Computed values

Within rev-vdW-DF2, the band of the O-H stretch of OH bonded to B (one mode per cell) at the reacting site before the step B-O-H* + Hf(NMe2)4 → B-O-Hf(NMe2)3* + HNMe2 (earlier: BCl3 binds at O-H and loses Cl as HCl, then H2O replaces the grafted group's Cl with OH, releasing HCl (twice)) on (101)-oriented alpha-cristobalite SiO2 with 4.9 Q3 Si-OH surface sites per nm² (1.6 nm² cell) (remark: not checked against measurements) is found to have an infrared intensity per cell for polarization perpendicular to the surface of 42 km/mol.